* CaLaPuN3 (space group P21/m): r²SCAN number of electrons in occupied 5d states per La atom 1.5, centroid of the occupied La 5d PDOS (E_VBM = 0) -2.28 eV, number of electrons in occupied 4f states per La atom 0.2, centroid of the occupied La 4f PDOS (E_VBM = 0) -1.78 eV, number of electrons in occupied 6d states per Pu atom 1.7, centroid of the occupied Pu 6d PDOS (E_VBM = 0) -2.80 eV
* Tl2IrF6 (space group P-3m1): r²SCAN number of electrons in occupied 6s states per Tl atom 1.9, centroid of the occupied Tl 6s PDOS (E_VBM = 0) -2.92 eV, number of electrons in occupied 6p states per Tl atom 0.4, centroid of the occupied Tl 6p PDOS (E_VBM = 0) -4.67 eV, number of electrons in occupied 5d states per Ir atom 6.5, centroid of the occupied Ir 5d PDOS (E_VBM = 0) -3.29 eV
* Ca2Mn2C2N (space group C2/m): r²SCAN number of electrons in occupied 3d states per Mn atom 5.7, occupied Mn 3d band center relative to the Fermi level -3.06 eV, number of electrons in occupied 2p states per C atom 3.6, occupied C 2p band center relative to the Fermi level -3.70 eV, number of electrons in occupied 2p states per N atom 4.5, occupied N 2p band center relative to the Fermi level -4.48 eV
* Sc13Ga2 (space group P-1): r²SCAN number of electrons in occupied 3d states per Sc atom 1.8, occupied Sc 3d band center relative to the Fermi level -0.89 eV, number of electrons in occupied 4s states per Ga atom 1.3, occupied Ga 4s band center relative to the Fermi level -6.45 eV, number of electrons in occupied 4p states per Ga atom 2.9, occupied Ga 4p band center relative to the Fermi level -1.99 eV
* La5Ir2Pt (space group Cmcm): r²SCAN number of electrons in occupied 5d states per Pt atom 8.9, occupied Pt 5d band center relative to the Fermi level -3.81 eV
* LaGdCu2O2Se2 (space group P4mm): r²SCAN number of electrons in occupied 5d states per La atom 1.3, centroid of the occupied La 5d PDOS (E_VBM = 0) -4.20 eV, number of electrons in occupied 4f states per La atom 0.2, centroid of the occupied La 4f PDOS (E_VBM = 0) -3.15 eV, number of electrons in occupied 5d states per Gd atom 1.3, centroid of the occupied Gd 5d PDOS (E_VBM = 0) -4.20 eV
* La3Fe (space group P-1): r²SCAN number of electrons in occupied 5d states per La atom 2.3, occupied La 5d band center relative to the Fermi level -1.42 eV, number of electrons in occupied 4f states per La atom 0.2, occupied La 4f band center relative to the Fermi level -1.42 eV, number of electrons in occupied 3d states per Fe atom 7.0, occupied Fe 3d band center relative to the Fermi level -1.74 eV
* K2CeI4Cl2 (space group C2/m): r2SCAN+rVV10 number of electrons in occupied 3p states per K atom 6.0, centroid of the occupied K 3p PDOS (E_VBM = 0) -13.08 eV, number of electrons in occupied 5d states per Ce atom 2.1, number of electrons in occupied 4f states per Ce atom 1.0, centroid of the occupied Ce 4f PDOS (E_VBM = 0) -1.02 eV, number of electrons in occupied 5p states per I atom 5.3
* BeIn2S4 (space group I-42m): r²SCAN number of electrons in occupied 5s states per In atom 0.9, centroid of the occupied In 5s PDOS (E_VBM = 0) -5.61 eV, number of electrons in occupied 5p states per In atom 1.5, number of electrons in occupied 3p states per S atom 4.6, centroid of the occupied S 3p PDOS (E_VBM = 0) -1.95 eV
* Bi3Mn2O7 (space group Cm): r2SCAN+U number of electrons in occupied 6s states per Bi atom 1.7, centroid of the occupied Bi 6s PDOS (E_VBM = 0) -9.70 eV, number of electrons in occupied 6p states per Bi atom 1.4, centroid of the occupied Bi 6p PDOS (E_VBM = 0) -4.61 eV, number of electrons in occupied 3d states per Mn atom 5.0, centroid of the occupied Mn 3d PDOS (E_VBM = 0) -3.39 eV
* Mg6AgAu3 (space group P21/m): r²SCAN number of electrons in occupied 4d states per Ag atom 9.9, occupied Ag 4d band center relative to the Fermi level -5.36 eV, number of electrons in occupied 5d states per Au atom 9.8, occupied Au 5d band center relative to the Fermi level -5.12 eV
* V3O7 (trivanadium heptaoxide) (space group P21): r2SCAN+U number of electrons in occupied 3d states per V atom 2.8, centroid of the occupied V 3d PDOS (E_VBM = 0) -4.34 eV, number of electrons in occupied 2p states per O atom 4.8, centroid of the occupied O 2p PDOS (E_VBM = 0) -3.79 eV
* C9H7NOS2 (space group P21/c): r2SCAN+rVV10 number of electrons in occupied 2p states per C atom 2.7, centroid of the occupied C 2p PDOS (E_VBM = 0) -4.99 eV, number of electrons in occupied 1s states per H atom 0.7, centroid of the occupied H 1s PDOS (E_VBM = 0) -5.72 eV, number of electrons in occupied 2p states per O atom 4.6, centroid of the occupied O 2p PDOS (E_VBM = 0) -3.84 eV
* AgZn15 (space group P-6m2): r²SCAN number of electrons in occupied 4d states per Ag atom 9.8, occupied Ag 4d band center relative to the Fermi level -5.95 eV, number of electrons in occupied 3d states per Zn atom 10, occupied Zn 3d band center relative to the Fermi level -8.14 eV
* Ta3Ir4Ga (space group Pmmm): r²SCAN number of electrons in occupied 4p states per Ga atom 2.3, occupied Ga 4p band center relative to the Fermi level -4.69 eV
* NiSc2NpO8 (space group C2/m): r2SCAN+U number of electrons in occupied 3d states per Ni atom 8.0, centroid of the occupied Ni 3d PDOS (E_VBM = 0) -3.60 eV, number of electrons in occupied 3d states per Sc atom 1.1, centroid of the occupied Sc 3d PDOS (E_VBM = 0) -2.63 eV, number of electrons in occupied 6d states per Np atom 1.7, centroid of the occupied Np 6d PDOS (E_VBM = 0) -4.23 eV
* Zr3Pd4In2 (space group P-3m1): r²SCAN number of electrons in occupied 4d states per Zr atom 3.0, occupied Zr 4d band center relative to the Fermi level -2.39 eV, number of electrons in occupied 4d states per Pd atom 9.2, occupied Pd 4d band center relative to the Fermi level -3.57 eV, number of electrons in occupied 5s states per In atom 1.1, occupied In 5s band center relative to the Fermi level -6.33 eV
* C7H14MnO12 (space group P-1): r2SCAN+U+rVV10 number of electrons in occupied 2p states per O atom 4.8, centroid of the occupied O 2p PDOS (E_VBM = 0) -4.50 eV
* C11H12O3 (space group P21): r2SCAN+rVV10 number of electrons in occupied 2p states per C atom 2.7, centroid of the occupied C 2p PDOS (E_VBM = 0) -4.55 eV, number of electrons in occupied 1s states per H atom 0.7, centroid of the occupied H 1s PDOS (E_VBM = 0) -4.95 eV, number of electrons in occupied 2p states per O atom 4.5, centroid of the occupied O 2p PDOS (E_VBM = 0) -3.72 eV
* BaMnTeO6 (space group P312): r2SCAN+U number of electrons in occupied 5p states per Te atom 1.2, centroid of the occupied Te 5p PDOS (E_VBM = 0) -4.89 eV, number of electrons in occupied 2p states per O atom 5.0, centroid of the occupied O 2p PDOS (E_VBM = 0) -2.08 eV
* Nb2VTe4Se2 (space group P3m1): r2SCAN+rVV10 number of electrons in occupied 5p states per Te atom 4.1, occupied Te 5p band center relative to the Fermi level -2.71 eV, number of electrons in occupied 4p states per Se atom 4.5, occupied Se 4p band center relative to the Fermi level -2.86 eV
* MnPt12Sn3 (space group P4/mmm): r²SCAN number of electrons in occupied 5p states per Sn atom 2.5, occupied Sn 5p band center relative to the Fermi level -5.29 eV
* Ni5P4 (pentanickel tetraphosphide) (space group P63mc): r²SCAN number of electrons in occupied 3d states per Ni atom 8.8, occupied Ni 3d band center relative to the Fermi level -2.65 eV, number of electrons in occupied 3p states per P atom 3.7, occupied P 3p band center relative to the Fermi level -5.37 eV
* Ti5MnSn3 (space group P63/mcm): r²SCAN number of electrons in occupied 5p states per Sn atom 3.2, occupied Sn 5p band center relative to the Fermi level -2.96 eV